{"formula": "GeSnO4", "sg": "P21/c", "xc": "GGA-PBE", "energy of formation [eV/atom]": -1.6}
{"formula": "delta′-Ti2N(001)", "sg": "I41/amd, tetragonal", "case": "11.0 Å thick film", "xc": "r²SCAN", "work function [eV]": 3.6}